Simulation summary

MnCdCu4Si2Se8 (Pm) / DFT (PBEsol) / mean distance d_avg of the 4 nearest atoms from the Mn site: 2.512 Å